Simulation summary

Calculations on ZnSc2GeN4 [I-4] (on the lattice of ZnSc2SnN4) with HSE06 yield a mean NN distance of 2.005 Å and an average of the 4 shortest interatomic distances from the Ge site of 1.921 Å.
With PBEsol, we obtain for Au1 B1 O2 [C2/m] (on the lattice of AgBO2) a mean NN distance of 1.637 Å and an average of the 2 shortest interatomic distances from the Au site of 2.127 Å.
With HSE06, we obtain for Ge3Si7 [R3m] (+1.5% biaxial strain in the (0001) plane, other dimensions held) a mean NN distance of 2.384 Å, a shortest Si–X distance (X in the first shell) of 2.357 Å and a largest Si–ligand distance in the first coordination shell of 2.419 Å.
With r2SCAN, we obtain for ZnAl4As4S [R3m] (on the lattice of ZnGa4As4S) a mean NN distance of 2.400 Å and an average of the 4 shortest interatomic distances from the Al site of 2.434 Å.
Calculations on Cl2 Pt1 S2 [C2/m] (+2.4% uniaxial strain along [010], other dimensions held) with HSE06+D3 yield a mean NN distance of 2.213 Å, a shortest S–X distance (X in the first shell) of 2.068 Å and a largest S–ligand distance in the first coordination shell of 2.068 Å.
Calculations on Li3 Te1 [Pm-3m] (on the lattice of Ag3Te) with PBEsol yield a mean NN distance of 3.003 Å and an average of the 12 shortest interatomic distances from the Li site of 3.003 Å.
With r2SCAN, we obtain for AuCuS [Cmcm] (on the lattice of AgCuS) a mean NN distance of 2.292 Å and an average of the 2 shortest interatomic distances from the Au site of 2.357 Å.
With r2SCAN, we obtain for ordered Ba0.5Ca0.5AgSn [Imm2] (-2.25% biaxial strain in the (100) plane, other dimensions held) a mean NN distance of 2.964 Å, a shortest Sn–X distance (X in the first shell) of 2.808 Å and a largest Sn–ligand distance in the first coordination shell of 3.558 Å.
Calculations on As3 Ga2 In1 [P63mc] (on the lattice of InGa2P3) with r2SCAN yield a mean NN distance of 2.397 Å and an average of the 4 shortest interatomic distances from the As site of 2.431 Å.
Calculations on Ba1 Cu1 [Cmcm] (on the lattice of BaZn) with PBEsol yield a mean NN distance of 2.892 Å and an average of the 2 shortest interatomic distances from the Cu site of 2.463 Å.
Calculations on Ga2 O1 Sc6 [Fm-3m] (on the lattice of Sc6Al2O) with r2SCAN yield a mean NN distance of 2.397 Å and an average of the 12 shortest interatomic distances from the Ga site of 3.121 Å.
With r2SCAN, we obtain for Li2O [Pnma] (+2.4% biaxial strain in the (001) plane, other dimensions held) a mean NN distance of 1.948 Å, a shortest Li–X distance (X in the first shell) of 1.939 Å and a largest Li–ligand distance in the first coordination shell of 2.120 Å.
With r2SCAN, we obtain for Al6 Fe3 Hf1 Ti2 [Imm2] (on the lattice of HfTi2Ru3Al6) a mean NN distance of 2.634 Å and an average of the 14 shortest interatomic distances from the Fe site of 2.855 Å.
With r2SCAN, we obtain for Al1 K1 Se1 Te1 [I212121] (on the lattice of AgAlSeTe) a mean NN distance of 2.483 Å and an average of the 4 shortest interatomic distances from the K site of 3.004 Å.
With r2SCAN, we obtain for Ni2 Ru3 [R-3m] (on the lattice of Ni2Cu3) a mean NN distance of 2.479 Å and an average of the 12 shortest interatomic distances from the Ru site of 2.499 Å.
Calculations on Ga1 Os1 Tl1 [I4mm] (on the lattice of OsGaAl) with r2SCAN yield a mean NN distance of 2.566 Å and an average of the 10 shortest interatomic distances from the Tl site of 2.677 Å.